Computed values

| compound | space group | system | theory | surface energy [J m⁻²] |
|---|---|---|---|---|
| CsNaPH | P3m1, trigonal | (11-20) surface, t_film = 15.2 Å | HSE | 0.31 |
| Ti5TaCo6 | Cmmm, orthorhombic | (010) surface, t_film = 6.3 Å | MACE-MPA-0 (machine-learned potential) | 1.89 |
| BaMgAu | P4/nmm | (101) surface, 11.9 Å film | r²SCAN | 0.67 |
| BaC2 | C2/c, monoclinic | (010) surface, t_film = 4.7 Å | r2SCAN+rVV10+SOC | 0.72 |
| Y6AsSb5 | C2/m, monoclinic | (010) surface, t_film = 6.4 Å | r²SCAN | 1.17 |
| BaAgSb | I41md | (100) surface, 7.1 Å film | r²SCAN | 0.84 |
| Zr4AuIn3 | P4/mmm, tetragonal | (110) surface, t_film = 6.6 Å | r2SCAN+D3(BJ) | 1.65 |
| RbK2SnSb3 | Cm, monoclinic | (010) surface, t_film = 8.6 Å | GGA-PBEsol | 0.37 |